Formula; Symmetry; Case; Theory; Remark; Result
the gas-phase ion-pair formation e⁻ + SiH3O → Si(O)H2⁺ + H⁻ + e⁻; -; parent molecule: siloxy radical; r2SCAN-D4//ωB97X-D3(BJ); not checked against measurements; thermodynamic threshold (T = 0 K) 11.11 eV
substitutional Cl on one Al site 2.3 Å below the Al-terminated θ-CuAl2(001) surface; -; Cl relaxes off the site; rev-vdW-DF2; metastable, as a structure with a displaced host atom lies over 1 eV lower; "Δz of Cl from the topmost clean-surface atoms (positive outward) -3.22 Å; deviation of the chlorine atom from the regular lattice position 1.22 Å; r(Cl–nearest Al) 2.40 Å; r(Cl–nearest Cu) 2.81 Å; net charge on chlorine (Bader partitioning) -1.03 e; greatest distance moved by a host atom 0.45 Å"
amorphous In-Ga-Zn oxide (In:Ga:Zn = 3:1:2); -; "O atom (bonded to 1 In and 3 Zn; to 1 In and 4 Zn without the defect; 2.91 Å from the defect) at an O vacancy holding one H (charge -1; as H on metal; the missing O was bonded to 2 In, 1 Ga and 1 Zn; nearest metals Zn at 1.9 Å, Ga at 2.0 Å, In at 2.1 Å, In at 2.4 Å and Ga at 3.4 Å)"; DFT-r2SCAN; "such values missed their lab check; a learned potential made the glass; it may ionize in a larger cell; metals trap two of the electrons, and in HSE06 such forms are almost never as stable as charge +1"; "C_Q(¹⁷O) 1.66 MHz; EFG asymmetry parameter η 0.77"
wurtzite Al0.75Sc0.25N with 8.33% Zn on the cation sublattice and 8.33% O on the anion sublattice; -; unstressed single-domain crystal, disorder represented by a single Al32Sc12Zn4N44O4 quasirandom cell; r2SCAN+rVV10; this method missed its lab check; "d33 16.8 pm/V; d31 -6.2 pm/V; d15 -2.9 pm/V; effective d33,f of a film clamped by its substrate, along c 10.03 pm/V"
bare Mo(110) surface; -; "surface Mo atom (bonded to 10 Mo, and to O of the adsorbate; 0.1 Å above the adsorbate-free surface's top heavy atom; one of 3 alike) beside intact adsorbed Si(OEt)4, surface coverage 0.89 nm⁻²"; r2SCAN on r2SCAN+rVV10 geometries; partly dissociated, with a bond stretched by over 18%; "Bader charge on Mo in the ground state 0.21 e; Bader charge of Mo with the core hole (hole charge included) -0.22 e; initial-state Mo 3d5/2 CLS range over like atoms (max − min) 0.14 eV"
gaseous WCp(CO)⁺; -; triplet, cation of: carbonyl(cyclopentadienyl)tungsten; B2GP-PLYP-D3(BJ)//ωB97X-D3(BJ); -; quintet-state electronic energy with respect to the triplet state 0.47 eV
hydroxylated m-HfO2(-111) with 2.3 terminal and 2.3 bridging OH groups per nm²; -; band of the umbrella of CH3 bonded to N (2 modes per cell) at the reacting site after the step O-H* + SiMe2(NMe2)2 → O-SiMe2(NMe2)* + HNMe2, supercell cross-section 1.3 nm²; rev-vdW-DF2; "such values missed their lab check in r2SCAN+rVV10; the product may have lower forms"; harmonic freq. (intensity-weighted avg.) 1406 cm⁻¹
O vacancy in TaN(001)/a-Al2O3/TaN(001); -; amorphous Al2O3 region, 8.8 Å away from the last atomic plane of the electrode at interface 2, bonded to 3×Al, 8.0×10¹³ cm⁻²; DFT-r2SCAN; "one site in one model; includes another atom's leaving its site"; "defect charge state with EF aligned to the electrode Fermi level 0.00 e; change in the electrode's Bader electron count caused by the defect -0.06; shortest distance across the vacancy, Al-Al 2.67 Å"
sixfold-coordinated site on GaF3(01-12); -; reaction Ga* + 3 F* + 3 Al(CH3)3(g) → Ga vacancy + Ga(CH3)3(g) + 3 AlF(CH3)2(g) at a top Ga atom (originally bonded to 6 F), 2.01 nm^2 surface supercell; HSE06-D3(BJ)//r2SCAN+rVV10; r2SCAN+rVV10 missed its lab check on which materials etch; overall reaction energy per removed atom 0.68 eV
tetragonal Al3Ta; I4/mmm; D0_22 structure, 0.2 at.% excess Al; RPBE + transition-state theory with r2SCAN vibrations; "the same calculation in r2SCAN missed its lab check on diffusion in compounds; a lower path may exist"; "activation energy for net-transport (non-tracer) diffusion of whole formula units in the basal plane at 300 °C 3.93 eV; base-10 logarithm of the in-plane (basal) formula-unit diffusion coefficient for net, non-tracer transport, in cm²/s, at 100 °C -53.6; base-10 logarithm of the in-plane (basal) formula-unit diffusion coefficient for net, non-tracer transport, in cm²/s, at 300 °C -35.1; base-10 logarithm of the in-plane (basal) formula-unit diffusion coefficient for net, non-tracer transport, in cm²/s, at 400 °C -30.0"
a-In–Ga–Zn–O with cation ratio In:Ga:Zn = 1:2:1; -; "Ga atom (bonded to 4 O; to 5 O without the defect; 3.72 Å from the defect) at interstitial H (charge +1; as a hydroxyl; nearest metals Zn at 2.5 Å, Zn at 2.5 Å, Zn at 2.5 Å, Ga at 3.2 Å and Ga at 3.2 Å)"; HSE06 on r2SCAN geometries; "such values missed their lab check; a learned potential made the glass"; ⁷¹Ga C_Q 26.5 MHz
chlorine-covered 2×1 silicon (001) surface; -; "band of the symmetric Si-Cl stretch of Cl bonded to Si (mixed with the Ge-Si stretch of Si bonded to three Cl and Ge; skeletal bend at Si bonded to three Cl and Ge; one mode per cell) at the reacting site after the step SiCl2(g) + Cl* → SiCl3* (at a surface Ge atom next to Si), supercell cross-section 2.4 nm²"; DFT-PBEsol; the product may have lower forms; mean length of the bonds involved in the stretch 2.043 Å
cubic ScAl; Pm-3m; Al-rich by 0.2 at.%; RPBE + transition-state theory with r2SCAN vibrations; "the same calculation in r2SCAN missed its lab check on diffusion in compounds; a lower path may exist"; "Ea of the net-transport (non-tracer) diffusivity of Sc at 300 °C 1.42 eV; log10 D_Sc (cm²/s) at 100 °C, net transport, not tracer -22.5; log10 D_Sc (cm²/s) at 300 °C, net transport, not tracer -16.0; log10 D_Sc (cm²/s) at 400 °C, net transport, not tracer -14.1"
amorphous phase of InGaZnO4 (270 K/ps quench); -; "O atom (bonded to 2 In, 1 Ga and 1 Zn; 3.55 Å from the defect) at an O vacancy (charge 0; the missing O was bonded to 2 In and 1 Zn; nearest metals Zn at 1.7 Å, In at 1.9 Å, In at 2.4 Å, Zn at 2.9 Å and Zn at 3.1 Å)"; DFT-r2SCAN; "such values missed their lab check; a learned potential made the glass"; "C_Q(¹⁷O) 3.03 MHz; EFG asymmetry parameter η 0.26"
gas-phase silylation Ru(dmpd)2 + SiH4 → Ru(SiH3)(dmpd) + Hdmpd; -; Hdmpd: 2,4-dimethyl-1,3-pentadiene, dmpd: 2,4-dimethylpentadienyl; PW6B95-D3(BJ)//ωB97X-D3(BJ); not checked against measurements; ΔHr(T = 298 K) 187.6 kJ/mol
orthorhombic PdSi; Pnma; chlorine interstitial; DFT-PBEsol; "not checked against measurements; a host atom left its site as it relaxed"; "ΔEf relative to the most stable Cl site (Pd-rich limit set by E_f = 0 for a native defect) 2.91 eV; ΔEf relative to the most stable Cl site (Si-rich limit set by E_f = 0 for a native defect) 1.88 eV; ΔEf relative to the most stable Cl site (midpoint chemical potentials) 2.11 eV"
SiF2CH3 dissociation into CH3 and SiF2 on the Si-terminated (011) surface of IrSi (lattice axes b < a < c); -; -; RPBE//rev-vdW-DF2; not checked against measurements; ΔEr (each adsorbed species calculated separately) -0.61 eV
gaseous AlMe(NMe2)2; -; name: bis(dimethylamido)(methyl)aluminium; B2GP-PLYP-D3(BJ)//ωB97X-D3(BJ); "not checked against measurements; the ion is at best metastable"; "EA_adiab -0.30 eV; vertical detachment energy of the anion 0.60 eV"
surface reaction RhF6* → RhF5* + F* on the Si-terminated MnP-type RhSi(011) surface (axes b < a < c); -; -; RPBE//rev-vdW-DF2; this method puts whole depositions too far uphill; ΔEr (each adsorbed species calculated separately) -2.40 eV
amorphous Ga-Zn oxide (Ga:Zn = 1:5); -; "Zn atom (neighbours O at 1.93, 1.93 and 2.01 Å; H at 1.78 Å; nearest metal Zn at 2.71 Å; 1.78 Å from the defect) at an O vacancy holding one H (charge +1; as H on metal; the missing O was bonded to 4 Zn; nearest metals Zn at 1.8 Å, Zn at 1.9 Å, Zn at 1.9 Å, Zn at 2.7 Å and Ga at 3.8 Å)"; LAK ΔSCF on r2SCAN geometries; "not checked against measurements; a learned potential made the glass; without the cell's charged background, about 0.2 eV higher per unit of positive charge"; core-electron binding energy shift ΔCEBE of Zn 2p from the Zn mean in the defect-free film 0.51 eV
S at the Σ5 (210)[001] symmetric tilt grain boundary in fcc Rh; -; 1.24 solute atoms per nm²; DFT-r2SCAN; this method missed its lab check; segregation energy at the most stable site, relative to the most stable site in bulk Rh (negative = bound) -1.81 eV
adsorbed IrI3 on Al/Ir-terminated IrAl(110); -; -; detailed balance with unit sticking on RPBE//rev-vdW-DF2; "the same calculation in rev-vdW-DF2 missed its lab check on binding energies; some starts fell apart, so it may be short-lived"; "lg(k_des/s⁻¹) at T = 200 °C -22.3; lg(k_des/s⁻¹) at T = 300 °C -15.1; lg(k_des/s⁻¹) at T = 400 °C -10.1"
Cu(111) with an adatom; -; reaction Cu* + Htfac(g) → Cu(tfac)* + 0.5 H2(g) (tfac = trifluoroacetylacetonate) at the added Cu atom (originally bonded to 3 Cu), 1.37 nm² cell; RPBE//r2SCAN+rVV10; not checked against measurements; reaction energy ΔE for taking up the ligand -0.02 eV
alpha-Al2O3; -; pair made of a zirconium substitutional on aluminum and a carbon substitutional on oxygen, charge -1, C1 symmetry, local vibrational mode: the highest of 2; DFT-r2SCAN; its lab check passed, but had no case like this; "ν_harm 1046 cm⁻¹; ω_harm (¹²C → ¹³C at the defect's C) 1012 cm⁻¹"